First-principles data

Compound  Space group  Case  Method  Result
germanium(II) selenide (GeSe)  R$\bar{3}$m  at 300 kelvin  r2SCAN+rVV10  median group speed of heat-carrying modes in the direction of poorest heat conduction 1.3 km/s; κ-weighted median phonon lifetime for transport along the least conductive direction 66 ps
cerium(III) oxychloride (CeOCl)  P4/nmm  at 600 kelvin  r2SCAN+U  median group speed of heat-carrying modes in the direction of poorest heat conduction 1.6 km/s; κ-weighted median phonon lifetime for transport along the least conductive direction 4.7 ps
AlB2  P6/mmm  at 600 K  r2SCAN meta-GGA  median group speed of heat-carrying modes in the direction of poorest heat conduction 7.1 km/s; κ-weighted median phonon lifetime for transport along the least conductive direction 1.7 ps
Zr(PO4)F  C2/c  at 600 K  r2SCAN meta-GGA  median group speed of heat-carrying modes in the direction of poorest heat conduction 1.6 km/s; κ-weighted median phonon lifetime for transport along the least conductive direction 2.1 ps
K$_{2}$Ni$_{3}$S$_{4}$  Fddd  at 300 kelvin  r2SCAN meta-GGA  median group speed of heat-carrying modes in the direction of poorest heat conduction 1.4 km/s; κ-weighted median phonon lifetime for transport along the least conductive direction 11 ps
Sr$_{2}$GaAlSe$_{5}$  Cmc2$_{1}$  at 300 kelvin  r2SCAN+rVV10  median heat-carrier speed in the most thermally conductive direction 1.4 km/s; median relaxation time of heat-carrying phonons along the highest-κ direction 3.1 ps
InAlSeS$_{2}$  Cmc2$_{1}$  at 300 kelvin  r2SCAN+rVV10  median heat-carrier speed in the most thermally conductive direction 1.8 km/s; median relaxation time of heat-carrying phonons along the highest-κ direction 16 ps
Mg5TeSe4  P3m1  at 300 K  r2SCAN+rVV10  median heat-carrier speed in the most thermally conductive direction 1.5 km/s; median relaxation time of heat-carrying phonons along the highest-κ direction 25 ps
B19 MoIr  -  at 300 kelvin  r2SCAN meta-GGA  median group speed of heat-carrying modes in the direction of poorest heat conduction 1.6 km/s; κ-weighted median phonon lifetime for transport along the least conductive direction 21 ps
KLaGeS$_{4}$  P2$_{1}$  at 300 kelvin  r2SCAN+rVV10  median group speed of heat-carrying modes in the direction of poorest heat conduction 1.1 km/s; κ-weighted median phonon lifetime for transport along the least conductive direction 9.0 ps
anhydrous chrome alum (KCr(SO$_{4}$)$_{2}$)  P$\bar{3}$  at 300 kelvin  r2SCAN+U  median heat-carrier speed in the most thermally conductive direction 2.6 km/s; median relaxation time of heat-carrying phonons along the highest-κ direction 2.6 ps
zirconium disulphide (ZrS$_{2}$)  R$\bar{3}$m  at 300 kelvin  r2SCAN+rVV10  median group speed of heat-carrying modes in the direction of poorest heat conduction 2.0 km/s; κ-weighted median phonon lifetime for transport along the least conductive direction 33 ps
BaSiP$_{2}$  C2/c  at 300 kelvin  r2SCAN+rVV10  median group speed of heat-carrying modes in the direction of poorest heat conduction 1.9 km/s; κ-weighted median phonon lifetime for transport along the least conductive direction 17 ps
Ba$_{3}$B$_{6}$O$_{11}$(OH)$_{2}$  Pc  at 300 kelvin  r2SCAN meta-GGA  median group speed of heat-carrying modes in the direction of poorest heat conduction 1.5 km/s; κ-weighted median phonon lifetime for transport along the least conductive direction 6.2 ps
ω-zirconium  P6/mmm  at 600 kelvin  r2SCAN meta-GGA  median heat-carrier speed in the most thermally conductive direction 2.3 km/s; median relaxation time of heat-carrying phonons along the highest-κ direction 5.3 ps
ordered W$_{0.75}$Mo$_{0.25}$SeS  P3m1  at 600 kelvin  r2SCAN+rVV10  median heat-carrier speed in the most thermally conductive direction 2.4 km/s; median relaxation time of heat-carrying phonons along the highest-κ direction 28 ps
Ba2ScAlSe5  No. 36  T = 600 K  r2SCAN+rVV10  median group speed of heat-carrying modes in the direction of poorest heat conduction 1.5 km/s; κ-weighted median phonon lifetime for transport along the least conductive direction 11 ps
Li2PdO2  Immm  at 600 K  r2SCAN meta-GGA  median group speed of heat-carrying modes in the direction of poorest heat conduction 2.2 km/s; κ-weighted median phonon lifetime for transport along the least conductive direction 6.1 ps
Ba$_{2}$VN$_{3}$  Cmce  at 300 kelvin  r2SCAN meta-GGA  median heat-carrier speed in the most thermally conductive direction 2.2 km/s; median relaxation time of heat-carrying phonons along the highest-κ direction 1.6 ps
KGeON  Pca2$_{1}$  at 300 kelvin  r2SCAN meta-GGA  median group speed of heat-carrying modes in the direction of poorest heat conduction 1.8 km/s; κ-weighted median phonon lifetime for transport along the least conductive direction 8.1 ps
PdAu$_{2}$F$_{8}$  P2$_{1}$/c  at 600 kelvin  r2SCAN meta-GGA  median group speed of heat-carrying modes in the direction of poorest heat conduction 0.83 km/s; κ-weighted median phonon lifetime for transport along the least conductive direction 4.8 ps
gamma-InSe  R3m  at 600 K  r2SCAN+rVV10  median group speed of heat-carrying modes in the direction of poorest heat conduction 0.95 km/s; κ-weighted median phonon lifetime for transport along the least conductive direction 33 ps
Dy(SeO$_{3}$)Cl  Pnma  at 300 kelvin  r2SCAN meta-GGA  median heat-carrier speed in the most thermally conductive direction 2.2 km/s; median relaxation time of heat-carrying phonons along the highest-κ direction 6.1 ps
SrCaMgBi$_{2}$  Cmc2$_{1}$  at 300 kelvin  r2SCAN+rVV10  median heat-carrier speed in the most thermally conductive direction 1.6 km/s; median relaxation time of heat-carrying phonons along the highest-κ direction 16 ps